First-principles data

Task: estimate the r2SCAN+rVV10 result for polar o-ZrO₂ with 18.8% of the cations replaced by Sb and 4.69% of the O sites left vacant as compensation (unstressed, one Zr₂₆Sb₆O₆₁ special quasi-random structure, single-domain, long axis labelled 1, positive 3 along the polarization relative to the fluorite parent phase) (remark: not checked against measurements).
Answer: elastic constant C11 274 GPa, elastic constant C22 292 GPa, elastic constant C33 301 GPa, elastic constant C23 109 GPa, elastic constant C13 84 GPa and elastic constant C12 108 GPa

Task: estimate the ωB97M-V//ωB97X-D3(BJ) result for the gas-phase dissociative electron attachment e⁻ + ZrFCl → ZrCl⁻ + F (remark: not checked against measurements).
Answer: thermochemical threshold energy at 0 K 5.70 eV

Q: What does r2SCAN+rVV10 give for BaSnO₃ perovskite ((110) film at 0% biaxial strain, space group Pm-3m) (remark: not checked against measurements)?
A: The strain energy relative to the stress-free cell is 0.1 meV per formula unit and the mean in-plane stress (positive if tensile) is 0.0 GPa.

Q: What does PBEsol give for polar o-ZrO₂ with 3.12% of the cations replaced by Ca and 1.56% of the O sites left vacant as compensation ((111) film, εxx = εyy = -2%, single SQS cell (Zr₃₁CaO₆₃)) (remark: not checked against measurements)?
A: The lattice constant a is 5.214 Å, the lattice constant b is 5.024 Å and the lattice constant c is 5.061 Å.

Q: What does rev-vdW-DF2//r2SCAN+rVV10 give for the reaction O-H* + HfCpCl3 → O-HfCl3* + CpH (HfCpCl3 = trichloro(cyclopentadienyl)hafnium) at a full inhibitor layer of (dimethylamino)trimethylsilane (bound by SiMe3(NMe2) + H* → SiC3H9* + C2H7N; 2.8 per nm²) on non-crystalline SiO₂ with 4.1 surface OH groups per square nanometer (slab cell with a surface area of 1.45 nm²) (remark: not checked against measurements; a higher saddle may lie on the way; one patch of a glass that a learned potential made; the slab has a lower form)?
A: The transition-state energy (relative to the separated reactants) is 2.44 eV, the activation barrier (from the adsorbed state) is 2.92 eV and the shift of the transition-state energy by the inhibitor (inhibited less uninhibited surface, each at its best site) is 2.27 eV.

Task: estimate the B2GP-PLYP-D3(BJ)//ωB97X-D3(BJ) result for the gas-phase dissociative ionization e⁻ + SnH2(NMe3) → SnH2 + NMe3⁺ + 2 e⁻ (remark: not checked against measurements).
Answer: thermochemical threshold energy at 0 K 8.81 eV

Q: What does r2SCAN on HSE06 geometries give for the V_Al-V_O associate in theta-Al₂O₃ (charge -2, spin 1/2, on the Al site with 4 O at a mean 1.77 Å and the O site with 3 Al at a mean 1.83 Å, about Cs symmetry, nucleus: O with 4 Al at 1.81 to 2.02 Å, 1.99 Å from the atom with the most spin) (remark: in a test radical the isotropic part was over 25% off the all-electron value)?
A: The isotropic ¹⁷O hyperfine coupling a is -94.5 MHz and the axial ¹⁷O hyperfine coupling b (A∥ = a + 2b) is -8.29 MHz.

Q: What does transition-state theory on optB88-vdW//r2SCAN+rVV10 give for the reaction Ru(acac)2(CO)2 → Ru(acac)(CO)2* + acac* (Ru(acac)2(CO)2 = bis(acetylacetonato)dicarbonylruthenium) on bare W(110) (1.48 nm² cell, gas at 10 Pa) (remark: r2SCAN+rVV10 missed its lab check on sticking probabilities; crowded by its periodic images; the adsorbed molecule has a nearly broken bond; the saddle covers only part of the step)?
A: The log10 of the rate constant of the reaction from the adsorbed state in s⁻¹ (250 °C) is 12.7 and the log10 of the forward rate per site in s⁻¹, ignoring the reverse reaction (250 °C) is 4.1.

Task: estimate the r2SCAN+rVV10//rev-vdW-DF2 result for N–Si bond scission of SiN* to N* + Si* over Mo(321) (remark: not checked against measurements).
Answer: reaction energy (each species adsorbed separately) -0.51 eV

Q: What does ωB97M-V/SMD//B3LYP-D4 give for the 1st TS of Si-Ge scission in SiGe wet etching (etchant H₃PO₄, water solvent, cluster model SiH₂(GeH₃)-GeH₃) (3 further explicit waters, etchant at 1 mol/L, direct path with no adduct; at this point: Si-O forms and Si-Ge breaks)?
A: The Si-Ge Wiberg bond order (bond to the leaving group) is 0.06, the intrinsic atomic orbital charge on the central Si is 0.82 e, the intrinsic atomic orbital charge on the leaving Ge is -0.39 e and the Si-O Wiberg bond order (forming bond) is 0.62.

Q: What does PBE0-D3(BJ)//ωB97X-D3(BJ) give for the gas-phase electron–Te(SiH₃)Cl collision process yielding the Te(SiH₃)⁺ fragment ion, a neutral Cl atom and 2 free electrons (remark: not checked against measurements)?
A: The thermochemical threshold energy at 0 K is 11.05 eV.

Q: What does r2SCAN give for an O atom (bonded to 3 In; to 3 In and 1 Zn without the defect; 2.70 Å from the defect) at an O vacancy (charge +2; the missing O was bonded to 3 In and 1 Zn; nearest metals In at 2.2 Å, In at 2.4 Å, In at 2.8 Å, In at 3.3 Å and Zn at 3.5 Å) in a-InGaZnO₄ at a low density of 5.53 g/cm³ (remark: not checked against measurements; a learned potential made the glass; includes a lasting rearrangement of the glass; without the cell's charged background, about 0.2 eV higher per unit of positive charge; with the core hole its sign may differ)?
A: The initial-state O 1s binding-energy shift (relative to its element's mean in the defect-free film) is -0.27 eV and the initial-state O 1s binding-energy shift (relative to the same atom without the defect) is -0.52 eV.

Q: What does LDA on r2SCAN+rVV10 geometries give for a free-standing (111) film of 5 cation layers cut from monoclinic (P21/c) ZrO2 (with 2 H2O taken up on each face per 49 Å² cell) (remark: not checked against measurements; sensitive to the arrangement of H)?
A: The magnitude of the difference between its faces' vacuum levels is 0.00 eV.

Task: estimate the PBE0-D3(BJ)//ωB97X-D3(BJ) result for gaseous Se(SiH3)2 (name: bis(silyl)selenium) (remark: not checked against measurements).
Answer: vertical ionization energy 9.06 eV and adiabatic ionization energy 8.74 eV

Task: estimate the r2SCAN result for a Ga atom (bonded to 4 O; 3.90 Å from the defect) at interstitial H (charge -1; as a hydroxyl; nearest metals Ga at 2.4 Å, Ga at 2.5 Å, Ga at 2.5 Å, Ga at 2.6 Å and Ga at 2.9 Å) in Ga₂O₃ in the amorphous state (remark: not checked against measurements; a learned potential made the glass; metals trap two of the electrons, and in HSE06 such forms are almost never as stable as charge +1; without the cell's charged background, about 0.2 eV higher per unit of positive charge; with the core hole its sign may differ).
Answer: initial-state Ga 1s binding-energy shift (relative to its element's mean in the defect-free film) 0.20 eV and initial-state Ga 1s binding-energy shift (relative to the same atom without the defect) -0.10 eV

Task: estimate the transition-state theory on r2SCAN+rVV10 result for a single Mn adatom on Ru(0001) (remark: this method missed its lab check on barriers).
Answer: rate per path of hopping in the easiest direction (25 °C) 5.5e+09 s⁻¹, rate per path of hopping in the easiest direction (100 °C) 1.8e+10 s⁻¹ and rate per path of hopping in the easiest direction (250 °C) 7.3e+10 s⁻¹